Computed values

compound & system & functional & remark & shear domain wall energy γ$_{DW}$ from the Frenkel-Kontorova model [eV/nm] & γ$_{DW}$ (tensile, Frenkel-Kontorova) [eV/nm] & domain wall width w$_{tensile}$ (FK model) [nm] \\
\hline
a bilayer of WSSe (Se-W-S from the bottom) on WSSe (S-W-Se from the bottom) sliding from AbA BcB to AbA CaC stacking & at +2% biaxial strain, sites lettered from the bottom, anions in capitals & rev-vdW-DF2 & not checked against measurements; sensitive to the choice of valence shells & 0.898 & 1.417 & 6.30 \\
bilayer of MoSSe (Se-Mo-S from the bottom) on MoSSe (S-Mo-Se from the bottom) sliding from AbA BcB to AbA CaC stacking & at -4% biaxial strain, sites lettered from the bottom, anions in capitals & optB86b-vdW & not checked against measurements; sensitive to the choice of valence shells & 0.928 & 1.473 & 7.76 \\